Computed values

hexagonal ScPdAs (P-62m) by r2SCAN -> mean linear thermal expansion at 300 K in the full quasi-harmonic approximation by r2SCAN 14.7 10⁻⁶/K, share of the positive part of the expansion at 300 K that modes with a negative Grüneisen parameter cancel, by r2SCAN 0.0 %
cubic Sr2TaVO6 (Fm-3m) by r2SCAN -> volume 12.5 Å³/atom
CsLi4Cl5 (Pmmn) by PBE -> formation energy -1.88 eV/atom
monoclinic NaBiO2 (C2/c) by r2SCAN -> electron mass in the lightest direction 0.28 mₑ, electron mass in the heaviest direction 0.82 mₑ, density-of-states mass of the electrons 0.45 mₑ, electrons' distance to the next band at their edge 1.66 eV, electrons' least distance to the next band, among the states near their edge 1.59 eV, distance from the electrons' edge to the other spin's 0.00 eV
monoclinic CaFeSi2O6 (C2/c) by PBE -> density 3.59 g/cm³, energy above competing phases 76 meV/atom, cohesive energy 5.96 eV/atom [measured: density = 3.65 g/cm³ (hedenbergite)]
rhombohedral Sc3Zr2P4 (R-3m) by r2SCAN -> volume 19.5 Å³/atom
rhombohedral BaCo(CO3)2 (R-3m) by r2SCAN -> calculated least direct gap 1.62 eV
Ta2O3I4 (I4132) by r2SCAN -> volume 34.1 Å³/atom
tetragonal Rb4TiTe4 (I-42m) by HSE06 -> calculated band gap 2.30 eV
orthorhombic Cs2KNbSn5 (Cmcm) by PBE -> volume 41.0 Å³/atom
cubic RhF6 (rhodium(VI) fluoride) (Im-3m) by r2SCAN -> magnetic moment 0.00 μB/atom
monoclinic RuO2F (C2/c) by r2SCAN -> largest atomic moment 0.91 μB, magnetisation 0.00 T, lead of parallel spins over the best other order -42 meV per magnetic atom
monoclinic FeCo2Si2 (C2/m) by r2SCAN -> calculated band gap 0.00 eV
Ba4NI5 (I222) by r2SCAN+rVV10 -> formation energy -1.79 eV/atom
orthorhombic Tl2Pb2Te3 (Fdd2) by r2SCAN+rVV10 -> magnetic moment 0.00 μB/atom
Hf2NiAs2 (P63/mmc) by r2SCAN -> volume 17.0 Å³/atom
orthorhombic barium metasilicate by HSE06 -> calculated band gap 6.35 eV
cubic RuPb2H6 (Fm-3m) by r2SCANh -> magnetic moment 0.00 μB/atom
tetragonal MnPO4 (manganic phosphate) (I-4) by r2SCAN+U -> largest atomic moment 3.27 μB, magnetisation 0.00 T, lead of parallel spins over the best other order -1 meV per magnetic atom
rhombohedral Ti2Cu4Zn (R-3m) by r2SCAN -> density 7.45 g/cm³, energy above competing phases 52 meV/atom, cohesive energy 3.89 eV/atom, states at Fermi level 0.55 per eV per atom
rhombohedral Cs2ThI3Cl3 (R3m) by r2SCAN -> density 4.10 g/cm³, energy above competing phases 18 meV/atom, cohesive energy 3.72 eV/atom
Ni4H (Pm-3m) by r2SCAN -> volume that the moments add 1.03 %, magnetic deformation 0.20 %
Tl2SbF5 (Cmcm) by PBE -> density 5.99 g/cm³, energy above competing phases -24 meV/atom, cohesive energy 3.65 eV/atom
SrPd2GaGe (I4mm) by r2SCAN -> formation energy -0.74 eV/atom
monoclinic Cs3MnO4 (P21/m) by r2SCAN+U (remark: the magnetic order is undecided) -> largest atomic moment 1.55 μB, magnetisation 0.00 T, lead of parallel spins over the best other order 0.0 meV per magnetic atom
CsHgAs (P4/nmm) by r2SCAN+rVV10 -> formation energy -0.37 eV/atom
tetragonal LaAuGa3 (I4mm) by r2SCAN -> volume 20.5 Å³/atom
tetragonal Cu2GaBS4 (I-4) by HSE06 -> calculated band gap 3.08 eV
orthorhombic EuTe2 (europium ditelluride) (Pnma) by PBE -> density 7.12 g/cm³, energy above competing phases 10 meV/atom, cohesive energy 3.40 eV/atom
Na3HoCl6 (P21/c) by r2SCAN+rVV10 (remark: 4f moments left out) -> magnetic moment 0.00 μB/atom
orthorhombic TlBaPO4 (Pnma) by the Bethe-Salpeter equation (on r2SCAN's bands) -> binding energy of the lowest singlet exciton by the Bethe-Salpeter equation 0.844 eV, height of the first bright exciton above the lowest singlet 26 meV, separation of the lowest singlet from the first that isn't dark 26 meV, total oscillator strength of the first bright exciton 3.19 per nm³, best-polarised oscillator strength of the first bright exciton 9.6 per nm³, height of the lowest singlet exciton above the lowest triplet 538.5 meV
cubic CsNbI6 (F-43m) by r2SCAN+rVV10 -> magnetic moment 0.00 μB/atom